Simulation summary

reaction Ru(chd)(CO)3* → Ru(cyclo[CH2CHCHCHCHCH])(CO)3* + H* on Al-terminated RuAl(100) precovered with 1.9 CH3CH(CH2)CH3 per nm², 1.61 nm² cell, chd: 1,3-cyclohexadiene by harmonic transition-state theory on r2SCAN+rVV10//rev-vdW-DF2 (remark: the same calculation in rev-vdW-DF2 missed its lab check on clean surfaces' barriers; may be too fast, as any rise to the separated fragments isn't counted) → log10 of the forward rate constant in s⁻¹ (200 °C) 3.3, log10 of the forward rate constant in s⁻¹ (300 °C) 5.1, log10 of the forward rate constant in s⁻¹ (400 °C) 6.4
dissociation of adsorbed Ti(CH3)Cl into adsorbed Ti(CH3) and Cl on the Si/Ti-terminated Ti5Si3(0001) surface by harmonic transition-state theory on RPBE//rev-vdW-DF2 (remark: the program warned about an electronic state) → log10 of the forward rate constant in s⁻¹ (200 °C) 7.7, log10 of the forward rate constant in s⁻¹ (300 °C) 8.5, log10 of the forward rate constant in s⁻¹ (400 °C) 9.1, log10 of the backward rate constant in s⁻¹ (300 °C, per site at unit coverages) 6.3
reaction Ir(MeCp)(chd)* → Ir(chd)* + (MeCp)* on Ir(111) precovered with 5.6 NH per nm², 1.61 nm² cell, chd: 1,3-cyclohexadiene by harmonic transition-state theory on optB88-vdW//rev-vdW-DF2 (remark: the same calculation in rev-vdW-DF2 missed its lab check on clean surfaces' barriers; the layer has a lower arrangement that the search missed; the search may have missed a lower arrangement of the layer; DFT didn't follow the whole path; may be too fast, as any rise to the separated fragments isn't counted) → log10 of the forward rate constant in s⁻¹ (200 °C) -5.3, log10 of the forward rate constant in s⁻¹ (300 °C) -2.0, log10 of the forward rate constant in s⁻¹ (400 °C) 0.4, log10 of the reaction probability per collision from the gas (300 °C, if the layer doesn't block it) -9.8
the reaction Al(N(CH3)2)2(acac)* → Al(N(CH3)2)2* + acac* on Al/Cu-terminated θ-CuAl2(101), acac: acetylacetonate by harmonic transition-state theory on optB88-vdW//rev-vdW-DF2 (remark: the same calculation in rev-vdW-DF2 missed its lab check on barriers; the surface itself rearranges) → log10 of the forward rate constant in s⁻¹ (200 °C) 5.6, log10 of the forward rate constant in s⁻¹ (300 °C) 7.0, log10 of the forward rate constant in s⁻¹ (400 °C) 7.9, log10 of the backward rate constant in s⁻¹ (300 °C, per site at unit coverages) 11.2, log10 of the reaction probability per collision from the gas (300 °C) 0.0